Simulation summary

fragmentation of an isolated FeH(CO)2 molecule into FeH(CO)⁻ and CO upon electron attachment by CCSD(T)//ωB97X-D3(BJ) (remark: not checked against measurements; a ground state's spin is unsure) -> thermochemical threshold Eth(0 K) -0.43 eV
gas-phase dissociative ionization e⁻ + EtCHO → CH3CH2CO + H⁺ + 2 e⁻, parent molecule: propanal by CCSD(T)//ωB97X-D3(BJ) -> thermochemical threshold Eth(0 K) 17.38 eV
the gas-phase dissociative ionization e⁻ + BCl2(SMe) → BCl(SMe)⁺ + Cl + 2 e⁻ by r2SCAN-D4//ωB97X-D3(BJ) (remark: not checked against measurements) -> thermochemical threshold Eth(0 K) 11.91 eV
gas-phase dissociative ionization e⁻ + HfMe4 → HfMe3⁺ + CH3 + 2 e⁻ by ωB97M-V//ωB97X-D3(BJ) (remark: not checked against measurements) -> thermochemical threshold Eth(0 K) 9.77 eV
gas-phase dissociative ionization e⁻ + SiCl2(NMe2) → SiCl2 + NMe2⁺ + 2 e⁻ by CCSD(T)//ωB97X-D3(BJ) (remark: not checked against measurements; a ground state's spin is unsure; the ion is taken intact, though it has a lower isomer) -> thermochemical threshold Eth(0 K) 11.23 eV
gas-phase dissociative electron attachment e⁻ + Zr(CH2Ph)Cl3 → ZrCl3⁻ + CH2Ph by PBE0-D3(BJ)//ωB97X-D3(BJ) (remark: not checked against measurements; a ground state's spin is unsure) -> thermochemical threshold Eth(0 K) 1.35 eV
H⁻ formation from gaseous MoH2F by electron-induced ion-pair dissociation, leaving MoHF⁺ by B2GP-PLYP-D3(BJ)//ωB97X-D3(BJ) (remark: not checked against measurements) -> thermochemical threshold Eth(0 K) 10.51 eV
the gas-phase dissociative ionization e⁻ + SiH(NHtBu) → Si(NHtBu) + H⁺ + 2 e⁻ by r2SCAN-D4//ωB97X-D3(BJ) (remark: not checked against measurements) -> thermochemical threshold Eth(0 K) 16.67 eV
the gas-phase dissociative electron attachment e⁻ + SiHBr3 → SiBr3⁻ + H by r2SCAN-D4//ωB97X-D3(BJ) (remark: not checked against measurements) -> thermochemical threshold Eth(0 K) 0.61 eV
gas-phase DI channel e⁻ + ZrClI → 2e⁻ + ZrI⁺ + Cl by r2SCAN-D4//ωB97X-D3(BJ) (remark: not checked against measurements) -> thermochemical threshold Eth(0 K) 11.80 eV
the gas-phase dissociative electron attachment e⁻ + NHBr → NH⁻ + Br by CCSD(T)//ωB97X-D3(BJ) (remark: not checked against measurements) -> thermochemical threshold Eth(0 K) 1.78 eV
gas-phase dissociative electron attachment e⁻ + AlH3(py) → AlH2(py)⁻ + H, py: pyridine by PBE0-D3(BJ)//ωB97X-D3(BJ) (remark: not checked against measurements; a ground state's spin is unsure) -> thermochemical threshold Eth(0 K) 2.51 eV
the gas-phase dissociative ionization e⁻ + RuCl2(OH) → RuCl(OH)⁺ + Cl + 2 e⁻ by CCSD(T)//ωB97X-D3(BJ) (remark: not checked against measurements; a ground state's spin is unsure) -> thermochemical threshold Eth(0 K) 11.81 eV
reaction AlH(CH=CH2)(g) + e⁻ → AlH⁻(g) + C2H3(g) by PBE0-D3(BJ)//ωB97X-D3(BJ) (remark: not checked against measurements) -> thermochemical threshold Eth(0 K) 2.09 eV
gas-phase dissociative electron attachment e⁻ + Se(vinyl)Cl → Se(vinyl)⁻ + Cl by B2GP-PLYP-D3(BJ)//ωB97X-D3(BJ) (remark: not checked against measurements) -> thermochemical threshold Eth(0 K) 0.44 eV
electron-impact ion-pair formation from gas-phase CoO(OH) yielding CoO⁺ and OH⁻ by ωB97M-V//ωB97X-D3(BJ) (remark: not checked against measurements) -> thermochemical threshold Eth(0 K) 10.80 eV